* non-crystalline SiO$_2$ with 4.1 surface OH groups per square nanometer, reaction O-H* + Hf(OtBu)4 → O-Hf(OtBu)3* + tBuOH (Hf(OtBu)4 = tetrakis(tert-butoxo)hafnium) at a full inhibitor layer of acetic acid (bound by AcOH + OH* → C2H3O2* + H2O; 3.4 per nm²), 1.45 nm² surface unit cell: rev-vdW-DF2//r²SCAN+rVV10 (remark: not checked against measurements; one patch of a glass that a learned potential made; the slab has a lower form) ΔE$_r$ for forming the adsorbed products from the non-interacting reactants -0.09 eV
* wurtzite aluminium nitride (space group P6$_3$mc, hexagonal), hydrogen interstitial (H$_{i}$), overall spin moment 0 μB when the defect charge is +1, 1 μB when it is 0, metastable arrangement when it is +1: HSE06 (remark: one charge is never the lowest (negative U); the carrier changes its orbital on the way; one vibration describes it poorly; from an extrapolated curve; such barriers missed their lab check, and real ones can be far lower) classical barrier to electron trapping by the defect in charge state +1, from configuration-coordinate curves 0.20 eV, Marcus activation energy for electron capture by the defect in charge state +1 0.16 eV, ΔE$_b$ for h⁺ capture (Marcus), initial charge state 0 0.06 eV
* amorphous HfO2 with 6.7 OH per nm², reaction [C2H5S]* + HfCl4 → Cl* + [C2H5S]HfCl3 at a full inhibitor layer of ethanethiol (bound by EtSH + OH* → C2H5S* + H2O; 3.3 per nm²), less one molecule per cell,, 1.19 nm² cell: optB88-vdW//r²SCAN+rVV10 (remark: not checked against measurements; in the adsorbed product the ligand only bridges to the surface; one patch of a glass that a learned potential made) ΔE$_r$ for forming the adsorbed products from the non-interacting reactants -1.46 eV
* non-crystalline In-Zn oxide of metal composition In:Zn = 2:1, O atom (bonded to 2 In and 1 Zn; 3.57 Å from the defect) at an O vacancy holding one H (charge +1; as H on metal; the missing O was bonded to 4 In; nearest metals In at 2.1 Å, In at 2.2 Å, In at 2.6 Å, In at 3.0 Å and In at 3.5 Å): LAK on r²SCAN geometries (remark: such values missed their lab check; a learned potential made the glass) ¹⁷O quadrupole coupling C_Q (eQV_zz/h) 4.87 MHz
* low-density amorphous InGaZnO$_4$ (5.24 g/cm³), In atom (neighbours O at 2.03, 2.08, 2.09, 2.17 and 2.36 Å; nearest metal Zn at 3.03 Å; 2.63 Å from the defect) at interstitial H (charge +1; as a hydroxyl; nearest metals Ga at 2.3 Å, Zn at 2.5 Å, In at 2.6 Å, Ga at 2.8 Å and Zn at 3.4 Å): LAK ΔSCF on r²SCAN geometries (remark: not checked against measurements; a learned potential made the glass; includes a lasting rearrangement of the glass; without the cell's charged background, about 0.2 eV higher per unit of positive charge) ΔBE(In 3d) relative to the In mean in the defect-free film 0.05 eV
* wurtzite GaN with Sc on 50% of the cation sites, (0001) film at -3% biaxial strain, one quasi-random Ga24Sc24N48 cell: r²SCAN+rVV10 (remark: not checked against measurements) open-circuit longitudinal sound velocity along the c axis 7.23 km/s
* Si–N bond-breaking reaction between HF and Si(NHSiH$_3$)$_3$-NH$_2$ (silicon nitride in the cluster approximation) under aqueous conditions, 3 additional explicit H₂O, etchant at 1 mol L⁻¹, associative reaction path: r²SCAN-D4/SMD//B3LYP-D4 (remark: this method missed its lab check; ωB97M-V's Si-N barriers are far below those from measured etch rates) overall free-energy barrier ΔG‡ (25 °C, largest climb from the reactants or any earlier minimum) 24.9 kJ/mol, log10 of the Eyring rate constant per bond (s⁻¹) at 25 °C and 1 M etchant 8.4
* Pd(allyl)(g) → Pd(g) + allyl(g): CCSD(T)//ωB97X-D3(BJ) (remark: not checked against measurements) energy required to break the bond at T = 0 K 1.77 eV